{"formula": "delafossite PtCoO2 (01-12)/m-LaVO4 (011) contact", "xc": "r²SCAN+rVV10 with HSE06 band edges", "remark": "this method failed a lab check: a barrier's change between two metals on one substrate", "φBn [eV]": 1.34, "φBp [eV]": 3.78}
{"formula": "rhombohedral germanium telluride (11-20) deposited on titanium dioxide (110) [P42/mnm]", "xc": "r²SCAN+rVV10", "work of separation (WoS) [J/m2]": 0.382, "minimum atom–atom distance between film and substrate [Å]": 1.91, "interfacial dipole shift [eV]": -0.254}
{"formula": "P63/mmc NbSe2(0001) on Pnnm RuSb2(110)", "xc": "r²SCAN+rVV10", "remark": "this method failed a lab check: work of separation", "work of separation (WoS) [J/m2]": 0.605}
{"formula": "hexagonal neodymium (0001) deposited on face-centered cubic thorium (111), lattice match 2", "xc": "r²SCAN+rVV10", "work of separation (WoS) [J/m2]": 2.35, "minimum atom–atom distance between film and substrate [Å]": 3.58, "work function difference (Nd minus Th) [eV]": -0.286}
{"formula": "Co2FeSi (cobalt iron silicide)", "sg": "#225", "xc": "r2SCAN", "calculated density [g/cc]": 7.63, "E_hull (compound itself excluded from the hull) [meV per atom]": -43, "energy of cohesion [eV atom⁻¹]": 5.11, "DOS at EF [per eV per atom]": 0.17}
{"formula": "P6/mmm LaGa2(10-11) on I-42d CuAlTe2(110)", "xc": "r²SCAN+rVV10", "minimum atom–atom distance between film and substrate [Å]": 2.41, "interfacial dipole shift [eV]": -1.09}
{"formula": "zircon-type zirconium silicate (110) deposited on tetragonal iron(II) fluoride (101)", "xc": "r²SCAN+rVV10", "work of separation (WoS) [J/m2]": 1.34, "minimum atom–atom distance between film and substrate [Å]": 1.94, "interfacial dipole shift [eV]": 1.01}
{"formula": "orthorhombic Rb2P3 (111) on cubic zinc telluride (110)", "xc": "r²SCAN+rVV10 with HSE06 band edges", "barrier height for holes going from Rb2P3 to ZnTe [eV]": 0.740, "barrier height for electrons going from ZnTe to Rb2P3 [eV]": 0.0622}